Formula & Symmetry & System & Theory & Power reflection coefficient at 589 nm [%] & n at 589 nm & n at 193 nm & Extinction coefficient at 193 nm \\
\hline
Ru$_2$BiO$_6$ (ruthenium bismuth oxide) & P$\bar{3}$1m & (0001) plane strained biaxially by +3% & PBEsol & 24.04 & 2.647 & 2.082 & 1.610 \\